{"formula": "Cd3TeS2", "sg": "Cmc2_1", "case": "(1 1 0) surface plane", "xc": "r²SCAN", "γ_surf [J m-2]": 0.32}
{"formula": "cubic perovskite BaNbO3", "case": "(3 1 0) surface plane", "xc": "r²SCAN+rVV10", "γ_surf [J m-2]": 1.70}
{"formula": "tin oxide Sn2O3", "sg": "P2_1/c", "case": "(1 0 0) surface plane", "xc": "r²SCAN", "γ_surf [J m-2]": 0.08}
{"formula": "Zr-Cu-Zn compound Zr6Cu7Zn16", "sg": "Fm-3m", "case": "(1 1 1) surface plane", "xc": "PBEsol", "γ_surf [J m-2]": 1.73}
{"formula": "Sr3AgZr4(AsO4)8", "sg": "P1", "case": "(3-21) surface", "xc": "r²SCAN", "remark": "perhaps lowered by a distortion", "γ_surf [J m-2]": 0.71}
{"formula": "MoGe2", "sg": "Pnma", "case": "(101) surface", "xc": "r²SCAN", "γ_surf [J m-2]": 1.83}
{"formula": "SrRu2B2", "sg": "Fddd", "case": "(101) surface", "xc": "r²SCAN", "γ_surf [J m-2]": 1.41}
{"formula": "U-Pt-Al compound U2Pt3Al", "sg": "C2/m", "case": "(2 0 -1) surface plane", "xc": "r²SCAN", "γ_surf [J m-2]": 1.41}
{"formula": "Nb3Ni3Ga2", "sg": "Cmcm", "case": "(131) surface, no spin", "xc": "r²SCAN", "γ_surf [J m-2]": 2.05}
{"formula": "L12 CuAu3", "case": "(1 1 1) surface plane", "xc": "r²SCAN", "γ_surf [J m-2]": 0.99}
{"formula": "Ir3Ge", "sg": "I4/mcm", "case": "(112) surface", "xc": "r²SCAN", "γ_surf [J m-2]": 2.44}
{"formula": "K3Ta2O7", "sg": "I4/mmm", "case": "(001) surface", "xc": "r²SCAN", "γ_surf [J m-2]": 0.23}
{"formula": "Fe-Ir compound Fe5Ir", "sg": "Cmmm", "case": "(1 0 1) surface plane", "xc": "r²SCAN", "γ_surf [J m-2]": 2.65}
{"formula": "Ag16In7SbB8S32", "sg": "I-4", "case": "(211) surface", "xc": "r²SCAN", "γ_surf [J m-2]": 0.42}
{"formula": "CdSnGeAsP", "sg": "P1", "case": "(0 0 1) surface plane", "xc": "r²SCAN", "γ_surf [J m-2]": 0.57}
{"formula": "lanthanum nickel antimonide La3Ni3Sb4", "sg": "I-43d", "case": "(1 0 0) surface plane, no spin", "xc": "r²SCAN", "γ_surf [J m-2]": 0.95}